Simulation summary

Crystal  Symmetry  System  Theory  Remark  Result  experimental value
CsCl-type AuSc  -  -  SCAN  -  B_0 128 GPa  -
cubic MgSc  Pm-3m, cubic  at the lattice parameters of ScAg  PBEsol  -  DOS within ~0.2 eV of E_F 1.150 states/eV per atom; mean Fermi speed 3.029 10⁵ m/s; polycrystalline shear modulus in the Voigt-Reuss-Hill approximation 36.61 GPa; Young's modulus (Voigt–Reuss–Hill average) 96.24 GPa; elastic modulus C11 104.1 GPa; elastic modulus C12 77.49 GPa  -
tetragonal RhPd  P4/mmm, tetragonal  -  r2SCAN  doubtful: it includes the strain energy of another functional's geometry  ΔE_mix vs. Fm-3m Pd and Fm-3m Rh 112.8 meV atom⁻¹  -
tetragonal LaC2  I4/mmm  -  PBEsol  -  elastic modulus C13 24.91 GPa; elastic modulus C33 378.1 GPa; elastic modulus C44 10.70 GPa; Poisson's ratio ν_H in the Hill approximation 0.342  -
monoclinic Bi₃Mg₆As  Cm, monoclinic  -  PBEsol  -  largest normal-mode wavenumber at the simulation cell's Brillouin-zone center 282.0 cm^-1  -
LiInO2  I41/amd  +2% biaxial strain in the (001) plane, other dimensions held  PBE  -  electron effective mass m* 0.29 m_0  -
CsCl-type OsTi  -  at the lattice parameters of TiMo  PBEsol+SOC  -  DOS within ~0.2 eV of E_F 0.215 states/eV per atom  -
α-AlF₃  R-3c, rhombohedral  (0001) in-plane biaxial strain of -3%  PBEsol  -  lowest ω_opt(Γ) (< 0 if imaginary) 135.8 cm^-1; isotropic average of the lattice thermal conductivity tensor at 300 K 19.61 W/m·K; lattice thermal conductivity perpendicular to the c axis at 300 K 16.86 W/m·K; lattice thermal conductivity in the c direction at 300 K 25.12 W/m·K; average κ_L at 300 K (isotopically pure) 19.61 W/m·K  AlF3 (phase not stated): thermal conductivity 0.31 W/(m K) (cross-plane, 0.194-0.544 um film on sapphire)